First-principles data

With derived from the RPA on a second structure type (on r2SCAN's orbitals), we obtain for KSrAs in P4/nmm (type: half-Heusler) an absolute RPA energy difference from the half-Heusler structure of 25 meV/atom.